Formula & Symmetry & Method & Result \\
\hline
La6Si2Bi & Immm, No. 71 & r2SCAN & La 5d orbital occupancy per atom 2.2; mean energy of the filled lanthanum 5d states measured from the Fermi level -1.41 eV; La 4f orbital occupancy per atom 0.1; mean energy of the filled lanthanum 4f states measured from the Fermi level -1.23 eV; Si 3p orbital occupancy per atom 2.8; mean energy of the filled silicon 3p states measured from the Fermi level -2.17 eV \\
C6H16N2O7P2Zn & P-1 & r2SCAN+rVV10 & C 2p orbital occupancy per atom 3.0; normalized first moment of the occupied C 2p projected density of states about the VBM -5.10 eV; P 3p orbital occupancy per atom 1.3; normalized first moment of the occupied P 3p projected density of states about the VBM -4.87 eV; O 2p orbital occupancy per atom 5.1; normalized first moment of the occupied O 2p projected density of states about the VBM -2.61 eV \\
Ba2CuAuSb2 & P-6m2 & r2SCAN+rVV10 & Ba 5p orbital occupancy per atom 6.0; mean energy of the filled barium 5p states measured from the Fermi level -14.16 eV; Cu 3d orbital occupancy per atom 9.9; mean energy of the filled copper 3d states measured from the Fermi level -3.07 eV; Au 5d orbital occupancy per atom 9.8; mean energy of the filled gold 5d states measured from the Fermi level -5.18 eV \\
AgMg2AlTe4 & I-42m & r2SCAN+rVV10 & Ag 4d orbital occupancy per atom 9.9; normalized first moment of the occupied Ag 4d projected density of states about the VBM -3.21 eV; Al 3p orbital occupancy per atom 1.8; Te 5s orbital occupancy per atom 1.8; normalized first moment of the occupied Te 5s projected density of states about the VBM -10.62 eV; Te 5p orbital occupancy per atom 4.9 \\
K3NaAm2O6 & C2/c & r2SCAN & O 2p orbital occupancy per atom 4.9; normalized first moment of the occupied O 2p projected density of states about the VBM -3.02 eV \\
2H-silver indium oxide & P63/mmc, No. 194 & r2SCAN & Ag 4d orbital occupancy per atom 9.7; normalized first moment of the occupied Ag 4d projected density of states about the VBM -2.72 eV; In 5s orbital occupancy per atom 0.5; normalized first moment of the occupied In 5s projected density of states about the VBM -5.51 eV; In 5p orbital occupancy per atom 0.7; normalized first moment of the occupied In 5p projected density of states about the VBM -3.78 eV \\
C5H8FNO2 & P212121, No. 19 & r2SCAN+rVV10 & C 2p orbital occupancy per atom 2.6; normalized first moment of the occupied C 2p projected density of states about the VBM -5.06 eV; H 1s orbital occupancy per atom 0.6; normalized first moment of the occupied H 1s projected density of states about the VBM -5.62 eV; O 2p orbital occupancy per atom 4.7; normalized first moment of the occupied O 2p projected density of states about the VBM -2.37 eV \\
C6H16Br6N4O4Re & P-1, No. 2 & r2SCAN+rVV10 & N 2p orbital occupancy per atom 3.1; normalized first moment of the occupied N 2p projected density of states about the VBM -6.64 eV; H 1s orbital occupancy per atom 0.4; normalized first moment of the occupied H 1s projected density of states about the VBM -7.83 eV; Re 5d orbital occupancy per atom 5.1; normalized first moment of the occupied Re 5d projected density of states about the VBM -2.69 eV \\
yttrium digermanate (Y2Ge2O7) & P-1, No. 2 & r2SCAN & Y 4d orbital occupancy per atom 1.1; normalized first moment of the occupied Y 4d projected density of states about the VBM -2.78 eV; Ge 4s orbital occupancy per atom 0.5; normalized first moment of the occupied Ge 4s projected density of states about the VBM -6.86 eV; Ge 4p orbital occupancy per atom 1.0; normalized first moment of the occupied Ge 4p projected density of states about the VBM -3.95 eV \\
LaScNi2Ge2 & P-3m1 & r2SCAN & Ni 3d orbital occupancy per atom 8.9; mean energy of the filled nickel 3d states measured from the Fermi level -1.86 eV; Ge 4s orbital occupancy per atom 1.4; mean energy of the filled germanium 4s states measured from the Fermi level -8.85 eV; Ge 4p orbital occupancy per atom 3.2; mean energy of the filled germanium 4p states measured from the Fermi level -2.74 eV \\
La7Zn3 & C2/m, No. 12 & r2SCAN & La 5d orbital occupancy per atom 2.5; mean energy of the filled lanthanum 5d states measured from the Fermi level -1.10 eV; La 4f orbital occupancy per atom 0.1; mean energy of the filled lanthanum 4f states measured from the Fermi level -0.71 eV; Zn 3d orbital occupancy per atom 9.9; mean energy of the filled zinc 3d states measured from the Fermi level -7.00 eV \\
NaLi2TaSe4 & P-42m, No. 111 & r2SCAN+rVV10 & Ta 5d orbital occupancy per atom 3.8; Se 4p orbital occupancy per atom 4.8; normalized first moment of the occupied Se 4p projected density of states about the VBM -1.35 eV \\
Y4FeSn & P-1, No. 2 & r2SCAN & Sn 5p orbital occupancy per atom 3.3; mean energy of the filled tin 5p states measured from the Fermi level -2.14 eV \\
YbAg2 & Imma, No. 74 & r2SCAN & Yb 5d orbital occupancy per atom 1.8; mean energy of the filled ytterbium 5d states measured from the Fermi level -2.67 eV; Yb 4f orbital occupancy per atom 13.8; mean energy of the filled ytterbium 4f states measured from the Fermi level -0.30 eV; Ag 4d orbital occupancy per atom 9.8; mean energy of the filled silver 4d states measured from the Fermi level -5.10 eV \\
Ba2EuBiO6 & P-1, No. 2 & r2SCAN & Ba 5p orbital occupancy per atom 5.9; normalized first moment of the occupied Ba 5p projected density of states about the VBM -11.22 eV; Eu 5d orbital occupancy per atom 1.4; normalized first moment of the occupied Eu 5d projected density of states about the VBM -2.75 eV; Eu 4f orbital occupancy per atom 6.2; normalized first moment of the occupied Eu 4f projected density of states about the VBM -0.89 eV \\
InZr2(PO4)3 & R-3c, No. 167 & r2SCAN & P 3p orbital occupancy per atom 1.0; normalized first moment of the occupied P 3p projected density of states about the VBM -5.76 eV; O 2p orbital occupancy per atom 5.0; normalized first moment of the occupied O 2p projected density of states about the VBM -3.40 eV \\
Fe2Pd6Ge & Fmmm, No. 69 & r2SCAN & Ge 4p orbital occupancy per atom 2.8; mean energy of the filled germanium 4p states measured from the Fermi level -4.58 eV \\
ScCoNiP2 & I-4m2, No. 119 & r2SCAN & Sc 3d orbital occupancy per atom 2.0; mean energy of the filled scandium 3d states measured from the Fermi level -3.17 eV; Co 3d orbital occupancy per atom 8.0; mean energy of the filled cobalt 3d states measured from the Fermi level -2.73 eV; Ni 3d orbital occupancy per atom 8.9; mean energy of the filled nickel 3d states measured from the Fermi level -3.22 eV \\
Y5BTe4 & I4 & r2SCAN+rVV10 & Te 5p orbital occupancy per atom 4.6; mean energy of the filled tellurium 5p states measured from the Fermi level -4.22 eV \\
Sr2Pd4PtSb3 & P-4m2, No. 115 & r2SCAN & Sb 5p orbital occupancy per atom 3.7; mean energy of the filled antimony 5p states measured from the Fermi level -3.37 eV \\
BaCu2Zn2As3 & Cmcm, No. 63 & r2SCAN & As 4s orbital occupancy per atom 1.8; mean energy of the filled arsenic 4s states measured from the Fermi level -11.03 eV; As 4p orbital occupancy per atom 4.5; mean energy of the filled arsenic 4p states measured from the Fermi level -3.03 eV \\
Y3Zn2Al & P-3m1, No. 164 & r2SCAN & Y 4d orbital occupancy per atom 2.4; mean energy of the filled yttrium 4d states measured from the Fermi level -1.77 eV; Zn 3d orbital occupancy per atom 9.9; mean energy of the filled zinc 3d states measured from the Fermi level -7.19 eV; Al 3p orbital occupancy per atom 2.6; mean energy of the filled aluminum 3p states measured from the Fermi level -1.77 eV \\
Mg3RuGa2 & Immm, No. 71 & r2SCAN & Ru 4d orbital occupancy per atom 7.8; mean energy of the filled ruthenium 4d states measured from the Fermi level -2.13 eV; Ga 4s orbital occupancy per atom 1.4; mean energy of the filled gallium 4s states measured from the Fermi level -6.62 eV; Ga 4p orbital occupancy per atom 3.0; mean energy of the filled gallium 4p states measured from the Fermi level -2.78 eV \\
Cs3Nd2HoTe6 & C2/m, No. 12 & r2SCAN+rVV10 & Te 5p orbital occupancy per atom 4.8; normalized first moment of the occupied Te 5p projected density of states about the VBM -1.53 eV \\